{"formula": "Ba2Sc2Ag2Te5Se", "sg": "Amm2", "xc": "HSE06", "remark": "doubtful: it includes the strain energy of another functional's geometry", "formation energy referenced to the Cmcm phases of BaScAgSe3 and BaScAgTe3 [meV/atom]": 0.604}